## HgNaRbI$_4$ in P2$_1$/m, #11
r2SCAN+rVV10 results
computed minimum direct band gap: 2.38 eV
computed fundamental gap including spin–orbit effects: 2.16 eV